DFT results

crystal & symmetry & functional & formation energy [eV/atom] \\
\hline
SnTiZn$_{2}$O$_{6}$ & R3, rhombohedral & HSE06 hybrid DFT & -2.0 \\
ordered SnS$_{0.25}$Se$_{0.5}$Te$_{0.25}$ & R3m, rhombohedral & r2SCAN meta-GGA & -0.4 \\
CdAgNaSiS$_{2}$Se$_{2}$ & P1, triclinic & r²SCAN+D3(BJ) & -0.8 \\
V4Pd & I4/mmm & PET-MAD-S 1.6 (machine-learned potential) & -0.1 \\